Computed values

r2SCAN meta-GGA predicts that MgYCu4 (space group F-43m) has a volume of 15 Å^3/atom.

BEEF-vdW predicts that RuPt2 (space group P-3m1) (remark: without LO-TO splitting) has a highest-frequency Γ mode without LO–TO splitting of 196 cm⁻¹.

optB88-vdW predicts that cubic P2Sn (space group Pa-3) has an electronic DOS in a window of about ±0.4 eV centered on the Fermi energy of 0.250 states/eV per atom.

DFT-LDA gives ZrVNi2Ge4 (space group P4mm) an electronic DOS in a window of about ±0.2 eV centered on the Fermi energy of 0.851 states/eV per atom and a largest local spin magnetic moment μ_spin of 0.000 μ_B.

DFT (PBEsol) predicts that rhombohedral BiCl6K2Li (space group R3) (remark: without LO-TO splitting) has a highest-frequency Γ mode without LO–TO splitting of 263 cm⁻¹.

SG4 predicts that orthorhombic Ba6Se5Te3Zr (space group Fmm2) has an effective mass of electrons of 0.57 m_0.

HSE06 hybrid DFT gives orthorhombic CaHfO3 (space group Cmcm) a volume of 12 Å^3/atom.

LDA+U gives monoclinic As2Ca4MgP2Zn (space group Cm) a mh* (harmonic average over directions) of 0.431 m_0.

DFT-LDA gives Cs4SiGeS6 (space group Cm) a formation energy per atom of -1.2 eV atom⁻¹.

r2SCAN meta-GGA predicts that orthorhombic PdPt5 (space group Cmmm) (under +3% shear between [001] and [100]) (remark: without LO-TO splitting) has a highest-frequency Γ mode without LO–TO splitting of 203 cm⁻¹.

GFN1-xTB (tight binding) gives hcp Ru (+3% uniaxial deformation along [11-20]) (remark: without LO-TO splitting) a highest-frequency Γ mode without LO–TO splitting of 200 cm⁻¹.

r2SCAN meta-GGA predicts that cubic Ba2LuO6Sb (space group Fm-3m) has a lowest Γ-point phonon frequency excluding acoustic modes (imaginary reported as negative) of 70.87 cm⁻¹, a ⟨ε∞⟩ of 4.025, a long-wavelength index of refraction (isotropic average) of 2.006 and a birefringence (ne − no) of 0.000.

SevenNet-l3i5 (machine-learned potential) gives rhombohedral GaRhSr2 (space group R3m) a VRH shear modulus G of 5.49 GPa, an E_Hill of 14.96 GPa, a C11 of 55.99 GPa, a C12 of 43.69 GPa, a C13 of 4.32 GPa and a C33 of 11.91 GPa.

r2SCAN meta-GGA predicts that AgCu2AsTe4 (space group I-42m) has a density of 6.077 g/cm³, an average nearest-neighbor distance of 2.593 Å, a unit-cell edge length a of 6.160 Å, a unit-cell parameter c of 11.81 Å and an average distance from the Te site to its 4 nearest neighbors of 2.635 Å.

DFT (PBEsol) predicts that K5AuO2Te (space group P4/mmm) has a theoretical Eg (direct) of 1.525 eV.

HSE12 gives tetragonal AgCdCuS4Sn (space group I-4) a theoretical bandgap energy of 1.6 eV.